| crystal | system | method | remark | electronic reaction energy [eV] | reaction free energy with each gas at 1 bar (200 °C) [eV] | reaction free energy with each gas at 1 bar (300 °C) [eV] | reaction free energy with each gas at 1 bar (400 °C) [eV] |
|---|---|---|---|---|---|---|---|
| the reaction Ti(N(CH3)2)3Cp(g) + 1/2 [Al(N(CH3)2)3]2(g) + 15/2 H2(g) → TiAl(s) + 3 HN(CH3)2(g) + 3 CH3NCH2(g) + 5 CH4(g) | - | optB88-vdW//rev-vdW-DF2 | this method missed its lab check, putting depositions too far uphill | 1.29 | -0.35 | -0.86 | -1.34 |
| reaction Ir(CH2CHCH2)3(g) + 3/2 Al(CH3)2Cl(g) → IrAl(s) + 1/2 AlCl3(g) + 3 CH3CHCH2(g) + 3/2 C2H2(g) + 3/2 H2(g) | - | RPBE//rev-vdW-DF2 | this method missed its lab check, putting depositions too far uphill | 0.50 | -2.52 | -3.08 | -3.63 |
| reaction IrF6(g) + 3 chd(g) → Ir(s) + 3 C6H6(g) + 6 HF(g) | chd: 1,3-cyclohexadiene | RPBE//rev-vdW-DF2 | this method missed its lab check, putting depositions too far uphill | -6.75 | -10.16 | -10.83 | -11.50 |
| reaction 4 AlH3(N(CH3)3)(g) + RuOF4(g) → Ru(s) + 4 AlF(g) + 4 N(CH3)3(g) + 5 H2(g) + H2O(g) | - | optB88-vdW//rev-vdW-DF2 | this method missed its lab check, putting depositions too far uphill | -4.08 | -10.08 | -11.27 | -12.47 |
| reaction 1/2 [Al(N(CH3)2)3]2(g) + CoCp(CO)2(g) + H2(g) → CoAl(s) + CH3CHCH2(g) + 3 CH3NCH2(g) + C2H4(g) + 2 CO(g) | - | r²SCAN+rVV10//rev-vdW-DF2 | this method missed its lab check, putting depositions too far uphill | 5.44 | 1.44 | 0.66 | -0.10 |
| reaction 10/3 Al3Ti(s) + TiCl4(g) → 13/3 TiAl2(s) + 2/3 [AlCl3]2(g) | - | RPBE//rev-vdW-DF2 | this method missed its lab check, putting depositions too far uphill | -0.10 | 0.18 | 0.24 | 0.29 |
| the reaction Ru(chd)(CO)3(g) + 3 [Al(N(CH3)2)3]2(g) → RuAl6(s) + chd(g) + 9 HN(CH3)2(g) + 9 CH3NCH2(g) + 3 CO(g) | chd: 1,3-cyclohexadiene | optB88-vdW//rev-vdW-DF2 | this method missed its lab check, putting depositions too far uphill | 23.05 | 7.39 | 4.39 | 1.42 |
| Mo(s) formation from Mo(CH2CHCH2)4(g) and 12 HCOOH(g) with 24 CO(g) and 22 H2(g) as by-products | - | rev-vdW-DF2 | this method missed its lab check, putting depositions too far uphill | 29.00 | 1.53 | -3.03 | -7.63 |